We ran r²SCAN+rVV10 on Co1 K6 S4 (P6_3mc) and found that its hole mass (along c) is 8.4 m_e.

When Ag2 As2 Si1 (I-42d) is calculated with r2SCAN meta-GGA, the hole mass (in the ab plane) is 0.36 m_e and the hole mass (along c) is 0.063 m_e.

When Al1 Cu2 In1 Te4 (I-42m) is calculated with r²SCAN+rVV10, the hole mass (in the ab plane) is 0.50 m_e and the hole mass (along c) is 0.51 m_e.

We ran r²SCAN+rVV10 on C7H15BrN2O (P2_1) and found that its hole mass (along b) is 6.9 m_e, its hole mass (at 7° from c) is 17 m_e and its hole mass (at 7° from the normal to the bc plane) is 32 m_e.

We ran r2SCAN meta-GGA on KAsOF4 (P21/c) and found that its hole mass (along a) is 9.2 m_e and its hole mass (along b) is 11 m_e.

We ran r2SCAN meta-GGA on Ba2 O6 Sr1 Te1 (C2/m) and found that its hole mass (at 5° from a) is 3.4 m_e, its hole mass (at 5° from the normal to the ab plane) is 4.5 m_e and its hole mass (along b) is 4.9 m_e.

We ran r²SCAN+rVV10 on Mo1 Se4 Te2 W2 (P-6m2) and found that its hole mass (in the ab plane) is 0.71 m_e.

When Br2 F4 Re1 Tl2 (C2/m) is calculated with r²SCAN+rVV10, the hole mass (along b) is 12 m_e.

We ran r²SCAN+U on ZnCo3Fe8O16 (P-4m2) and found that its hole mass (in the ab plane) is 1.4 m_e and its hole mass (along c) is 5.9 m_e.

We ran r²SCAN+rVV10 on F2 O2 W1 (Pmc2_1) and found that its hole mass (along b) is 1.0 m_e and its hole mass (along c) is 1.4 m_e.

We ran r²SCAN+U on SrFeCmO4 (I4mm) and found that its hole mass (in the ab plane) is 0.64 m_e.

We ran r2SCAN meta-GGA on Na4Sc3NpSe8 (R-3m) and found that its hole mass (in the ab plane) is 1.1 m_e.

When Ag2BiSbSe4 (Imma) is calculated with r2SCAN meta-GGA, the hole mass (along c) is 0.19 m_e, the hole mass (along b) is 0.67 m_e and the hole mass (along a) is 0.87 m_e.

We ran r2SCAN meta-GGA on Ca1 Cl1 Li1 O1 (P6_3mc) and found that its hole mass (in the ab plane) is 5.9 m_e and its hole mass (along c) is 46 m_e.

When F6 Ni1 Tc1 Tl1 (Imma) is calculated with r²SCAN+U, the hole mass (along a) is 9.4 m_e and the hole mass (along c) is 45 m_e.

We ran r²SCAN+U on Ca1 Mn2 O14 P4 (P1) and found that its hole mass (at 23° from [101]) is 2.8 m_e, its hole mass (at 11° from [10−1]) is 5.2 m_e and its hole mass (at 5° from the normal to the ac plane) is 21 m_e.

We ran r²SCAN+U+rVV10 on Cl5 Cr1 Rb2 (P4/mmm) and found that its hole mass (in the ab plane) is 1.1 m_e.

We ran r2SCAN meta-GGA on CdGaAlS4 (I-4) and found that its hole mass (in the ab plane) is 1.7 m_e and its hole mass (along c) is 1.5 m_e.

When Ca3 Mo1 N4 (Pnma) is calculated with r2SCAN meta-GGA, the hole mass (along b) is 1.0 m_e, the hole mass (along a) is 3.1 m_e and the hole mass (along c) is 22 m_e.

When Sc2(SeO3)2(SeO4) (P21/c) is calculated with r2SCAN meta-GGA, the hole mass (along b) is 2.8 m_e, the hole mass (at 5° from a) is 6.8 m_e and the hole mass (at 5° from the normal to the ab plane) is 39 m_e.

We ran r²SCAN+rVV10 on C10H16Cl6 (C2/c) and found that its hole mass (along b) is 1.2 m_e and its hole mass (along a) is 2.1 m_e.

When SnSeS (Pmn21) is calculated with r²SCAN+rVV10, the hole mass (along a) is 0.21 m_e, the hole mass (along c) is 1.6 m_e and the hole mass (along b) is 15 m_e.

We ran r²SCAN+U on Co4 Mg1 O8 (R3m) and found that its hole mass (in the ab plane) is 14 m_e and its hole mass (along c) is 29 m_e.

We ran r²SCAN+U+rVV10 on Cl6 K2 Pb1 V1 (P-1) and found that its hole mass (at 3° from b) is 7.2 m_e and its hole mass (at 26° from a) is 18 m_e.